DFT results

Crystal  Space group  Case  Functional  Remark  Result  measured
Nb2VRe  No. 10  -  DFT (PBEsol)  -  shortest distance from Re to its first shell of neighbours 2.699 Å; longest distance from Re to its first shell of neighbours 2.755 Å  -
spinel CdGa2O4  Fd-3m  +1% biaxial strain in the (001) plane  r2SCAN meta-GGA  without LO-TO splitting  top optical phonon 715 cm-1  -
LiAc4HgGe2  No. 166  -  r2SCAN meta-GGA  -  volume 31.0 Å³/atom  -
CoNi3Si2  No. 11  -  r2SCAN meta-GGA  -  density of states within about 0.4 eV of the Fermi level 0.490 states/eV per atom  -
IrRhAl6  No. 187  lattice fixed to that of IrRhCu6  vdW-DF2  -  density of states within about 0.2 eV of the Fermi level 0.238 states/eV per atom  -
ScGaAl2N4  Pm  -  PET-MAD-S 1.6 (machine-learned potential)  without LO-TO splitting  top optical phonon 774 cm-1  -
Fe6CoPt  No. 123  under biaxial strain of +1% in the (001) plane  PET-OMat-S (machine-learned potential)  -  energy relative to the unstrained cell 1.358 meV/atom; mean in-plane stress, positive in tension 1.730 GPa  -
Mg2SnSiN4  No. 82  -  DFT (PBE)  -  mean electron mass 0.25 m_e  -
Ce2SnSiO8  No. 119  under biaxial strain of -1% in the (110) plane  DFT (PBE)  without LO-TO splitting  top optical phonon 837 cm-1  -
Ti2NbVO8  No. 47  under biaxial strain of +2% in the (100) plane  DFT (PBEsol)  -  net moment 0.13 μB/atom  -
PbSrZr2O6  No. 225  -  MACE-MPA-0 (machine-learned potential)  without LO-TO splitting  top optical phonon 805 cm-1  -
w-BN  No. 186  -1% [11-20] uniaxial strain  r2SCAN meta-GGA  -  theoretical band gap 5.68 eV  unstrained BN (hexagonal, P63/mmc): band gap 6.0 eV (direct)